TlGeVO5 (P31) by r2SCAN+rVV10 → formation energy -1.94 eV/atom